DFT-LDA run on InGaAlP₃ (indium gallium aluminum phosphide) (P3m1, trigonal), neutral P antisite on the Al site, 24-atom cell, from the pure elements (remark: doubtful: it includes the strain energy of another functional's geometry) finished: defect formation energy = 2.7 eV
DFT (PBEsol) run on Ag2Cu2Al (I4mm), neutral Ag vacancy (next to 8 Ag and 5 Cu), 25-atom cell, from the pure elements finished: defect formation energy = 1.1 eV
DFT (PBEsol) run on Al₂GaPAs₂ (P3m1, trigonal), neutral As antisite on the Ga site, 24-atom cell, from the pure elements finished: defect formation energy = 2.0 eV
DFT (PBE) run on ordered AlP₀.₅As₀.₅ (R3m, rhombohedral), neutral P vacancy (site 2 of 2), 32-atom cell, from the pure elements finished: defect formation energy = 4.0 eV
DFT (PBE) run on rock-salt HfN (Fm3̄m, cubic), neutral B interstitial, 32-atom cell, N-rich (remark: doubtful: it includes the strain energy of another functional's geometry) finished: defect formation energy = 4.4 eV
DFT (PBEsol) run on cubic NbBaO₃, neutral Nb vacancy, 40-atom cell, from the pure elements (remark: doubtful) finished: defect formation energy = 2.9 eV
SevenNet-0 (machine-learned potential) run on Ba₂ZrSnO₆ (barium zirconium tin oxide) (P4/mmm, tetragonal), neutral Zr interstitial, 30-atom cell, from the pure elements (remark: doubtful) finished: defect formation energy = 3.5 eV
MACE-MPA-0 (machine-learned potential) run on TiNiSi₄ (titanium nickel silicide) (R3̄m, rhombohedral), neutral Si vacancy (10-fold site), 24-atom cell, from the pure elements finished: defect formation energy = 1.4 eV
r2SCAN meta-GGA run on MnP-type PdGe, neutral Ge interstitial, 32-atom cell, Ge-rich (remark: doubtful: it includes the strain energy of another functional's geometry) finished: defect formation energy = 3.5 eV
DFT (PBE) run on Al₃BN₄ (Cmc2₁, orthorhombic), neutral Cu interstitial, 32-atom cell, from the pure elements finished: defect formation energy = 6.3 eV
MACE-MPA-0 (machine-learned potential) run on L12 PdAu3 (Pm-3m), neutral Pd interstitial, 32-atom cell, Au-rich finished: defect formation energy = 4.0 eV
MACE-MPA-0 (machine-learned potential) run on GeSi2N4 (Pm), neutral N vacancy (site 5 of 8), 28-atom cell, from the pure elements finished: defect formation energy = 4.8 eV
vdW-DF-cx run on Cu-Ni compound Cu₇Ni (Fm3̄m, cubic), neutral Ni vacancy, 32-atom cell, Ni-rich (remark: doubtful: it includes the strain energy of another functional's geometry) finished: defect formation energy = 1.5 eV
DFT (PBEsol) run on Mg2CdZnO4 (P3m1), neutral Zn vacancy, 32-atom cell, from the pure elements finished: defect formation energy = 5.8 eV
SCAN run on ordered Ge₀.₅Si₀.₅O₂ (P2₁/c, monoclinic), neutral O vacancy (next to 1 Ge and 2 Si), 36-atom cell, from the pure elements (remark: doubtful: it includes the strain energy of another functional's geometry) finished: defect formation energy = 5.6 eV
MACE-MPA-0+D3(BJ) (machine-learned potential) run on InGaAl₂Sb₄ (indium gallium aluminum antimonide) (Pmm2, orthorhombic), neutral H interstitial, 32-atom cell, from the pure elements finished: defect formation energy = 0.9 eV
r2SCAN meta-GGA run on Ta-Re compound TaRe (Cmmm, orthorhombic), neutral Re antisite on the Ta site, 32-atom cell, Re-rich finished: defect formation energy = 0.2 eV
PET-OMAD-S (machine-learned potential) run on FeB-type HfSi, neutral Hf vacancy, 32-atom cell, Si-rich finished: defect formation energy = 1.6 eV
RPBE run on β-Co, neutral C interstitial, 27-atom cell, from the pure elements (remark: doubtful: it includes the strain energy of another functional's geometry) finished: defect formation energy = 1.1 eV
DFT (PBEsol) run on Sr₂HfZrO₆ (strontium hafnium zirconium oxide) (Pmna, orthorhombic), neutral Zr vacancy, 40-atom cell, from the pure elements finished: defect formation energy = 17.1 eV
PET-OMat-S (machine-learned potential) run on WTaS₂Se₂ (P3m1, trigonal), neutral S vacancy (next to 3 W), 24-atom cell, from the pure elements (remark: doubtful: it includes the strain energy of another functional's geometry) finished: defect formation energy = 3.4 eV
PET-OMAD-S (machine-learned potential) run on Ta3V3B4 (P2/m), neutral Ta vacancy (12-fold site), 30-atom cell, from the pure elements finished: defect formation energy = 3.0 eV
DFT (PBEsol) run on HfPtSi (hafnium platinum silicide) (F4̄3m, cubic), neutral Si vacancy, 24-atom cell, from the pure elements finished: defect formation energy = 3.9 eV
DFT (PBE) run on Al₆ZnSiN₈ (Pm, monoclinic), neutral Al vacancy (site 1 of 4), 32-atom cell, from the pure elements finished: defect formation energy = 8.8 eV